Simulation summary

Within ωB97M-V/SMD//B3LYP-D4, the second intermediate in the aqueous cleavage of the Si-Ge bond of Si(GeH3)(OH)2-GeH3 (a cluster model of SiGe) by OH⁻ with N(CH3)4⁺ (3 further explicit waters, etchant at 1 mol/L, its parts already together, associative path; at this point: with the bond broken and a new group on the center) is found to have an intrinsic atomic orbital (IAO) charge on the Si center of 1.56 e and a leaving Ge atom charge (IAO) of -0.38 e.
the second transition state in the aqueous cleavage of the Si-Si bond of SiH-Si at a corner of a ten-atom cage cut from silicon and capped with H, as on a (111) face (a cluster model of silicon) by OH⁻ (3 further explicit waters, etchant at 1 mol/L, direct path with no adduct; at this point: H transfer) was studied in ωB97M-V/SMD//B3LYP-D4, where its intrinsic atomic orbital (IAO) charge on the Si center equals 0.71 e and its leaving Si atom charge (IAO) equals -0.08 e.
Within ωB97M-V/SMD//B3LYP-D4, the third transition state in the aqueous cleavage of the Si-Ge bond of SiH2(GeH3)-GeH3 (a cluster model of SiGe) by HO2⁻ (keeping its O-O bond) (3 further explicit waters, etchant at 1 mol/L, associative path; at this point: H transfer) is found to have an intrinsic atomic orbital (IAO) charge on the Si center of 0.88 e and a leaving Ge atom charge (IAO) of -0.09 e.
Within ωB97M-V/SMD//B3LYP-D4, the fourth transition state in the aqueous cleavage of the Si-Ge bond of SiH2(GeH3)-GeH3 (a cluster model of SiGe) by F⁻ (3 further explicit waters, etchant at 1 mol/L, associative path; at this point: H transfer) is found to have an intrinsic atomic orbital (IAO) charge on the Si center of 0.93 e and a leaving Ge atom charge (IAO) of -0.12 e.
the third intermediate in the aqueous cleavage of the Si-Sn bond of SiF3-SnH3 (a cluster model of SiGeSn) by HF2⁻ (3 further explicit waters, etchant at 1 mol/L, associative path; at this point: with the bond broken and a new group on the center) was studied in ωB97M-V/SMD//B3LYP-D4, where its intrinsic atomic orbital (IAO) charge on the Si center equals 2.10 e and its leaving Sn atom charge (IAO) equals -0.16 e.
the fourth transition state in the aqueous cleavage of the Si-Si bond of Si(SiH3)F2-SiH3 (a cluster model of silicon) by HF2⁻ with NH4⁺ (3 further explicit waters, etchant at 1 mol/L, its parts already together, associative path; at this point: 2 H transfers) was studied in ωB97M-V/SMD//B3LYP-D4, where its intrinsic atomic orbital (IAO) charge on the Si center equals 1.67 e and its leaving Si atom charge (IAO) equals -0.26 e.
the fifth transition state in the aqueous cleavage of the Si-Si bond of SiH2(OH)-Si(OH)3 (a cluster model of silicon) by HF2⁻ (3 further explicit waters, etchant at 1 mol/L, associative path; at this point: 2 H transfers) was studied in ωB97M-V/SMD//B3LYP-D4, where its intrinsic atomic orbital (IAO) charge on the Si center equals 1.44 e and its leaving Si atom charge (IAO) equals 1.05 e.
the intermediate in the aqueous cleavage of the Si-Si bond of SiH2(OH)-Si(SiH3)2GeH3 (a cluster model of SiGe) by water (3 further explicit waters, in pure water, direct path with no adduct; at this point: with the bond broken and a new group on the center) was studied in ωB97M-V/SMD//B3LYP-D4, where its intrinsic atomic orbital (IAO) charge on the Si center equals 1.36 e and its leaving Si atom charge (IAO) equals -0.47 e.